BaB$_2$SiTe$_6$ (No. 1) by GGA-PBEsol → elastic Debye temperature θ$_D$ 188.1 K
RbVTe$_3$ (No. 20) by r²SCAN → elastic Debye temperature θ$_D$ 135.5 K
MgLaCuP$_2$ (No. 156) by GGA-PBEsol → elastic Debye temperature θ$_D$ 374.9 K
RhCuAl$_6$ (No. 65) by GGA-PBEsol → elastic Debye temperature θ$_D$ 400.8 K
MgPd$_2$Ga (No. 123) by HSE → elastic Debye temperature θ$_D$ 264.2 K
Hf$_2$AlC (No. 166) by GGA-PBEsol → elastic Debye temperature θ$_D$ 405.0 K
BaSrCa$_2$Ge$_2$ (No. 31) by GGA-PBEsol → elastic Debye temperature θ$_D$ 240.8 K
Na2Ag3Br5 (C2/m) by GGA-PBEsol → elastic Debye temperature θ$_D$ 169.3 K
TaPd$_5$ (No. 12) by GGA-PBEsol → elastic Debye temperature θ$_D$ 349.6 K
GaAlPAs (No. 160) by GGA-PBEsol → elastic Debye temperature θ$_D$ 403.6 K
K4Cu3Ag (Pmm2) by PET-OMAD-S (machine-learned potential) → elastic Debye temperature θ$_D$ 151.1 K
CuSnSbTe (No. 160) by GGA-PBEsol → elastic Debye temperature θ$_D$ 197.2 K
PtPdAg$_4$ (No. 47) by GGA-PBEsol → elastic Debye temperature θ$_D$ 261.3 K
Mo$_3$B$_4$ (No. 71) by HSE → elastic Debye temperature θ$_D$ 777.5 K
Al$_3$BP$_4$ (No. 115) by GGA-PBEsol → elastic Debye temperature θ$_D$ 590.1 K
Ir2InAl (P4/mmm) by GGA-PBEsol → elastic Debye temperature θ$_D$ 337.2 K
NaCa2PO (P4/mmm) by GGA-PBEsol → elastic Debye temperature θ$_D$ 538.3 K
Ba$_2$La$_2$O$_2$Se$_3$ (No. 12) by HSE → elastic Debye temperature θ$_D$ 216.2 K
AgBS2 (C2/m) by GGA-PBEsol → elastic Debye temperature θ$_D$ 268.1 K
VPtGa$_2$ (No. 123) by HSE → elastic Debye temperature θ$_D$ 319.2 K
TaAgPtPd (No. 119) by GGA-PBEsol → elastic Debye temperature θ$_D$ 283.1 K
Al$_3$NP$_2$ (No. 21) by GGA-PBEsol → elastic Debye temperature θ$_D$ 606.4 K
CsCP (R3m) by GGA-PBEsol → elastic Debye temperature θ$_D$ 95.62 K
Zr$_2$Mo$_2$CN (No. 10) by r²SCAN+D3(BJ) → elastic Debye temperature θ$_D$ 517.3 K
CaTa$_2$O$_6$ (No. 12) by GGA-PBEsol → elastic Debye temperature θ$_D$ 392.5 K
CsBe4P3 (P4/mmm) by GGA-PBEsol → elastic Debye temperature θ$_D$ 473.0 K
RePt5 (Cmmm) by GGA-PBEsol → elastic Debye temperature θ$_D$ 309.2 K
La$_2$Pd$_3$ (No. 71) by GGA-PBEsol → elastic Debye temperature θ$_D$ 164.2 K
SrLiBi (P-6m2) by HSE → elastic Debye temperature θ$_D$ 208.0 K
monoclinic SrMgAsO4F (C2/c) by GGA-PBEsol → elastic Debye temperature θ$_D$ 408.2 K
AgBF$_4$ (No. 63) by GGA-PBEsol → elastic Debye temperature θ$_D$ 182.8 K
AuSnAs (No. 156) by GGA-PBEsol → elastic Debye temperature θ$_D$ 187.7 K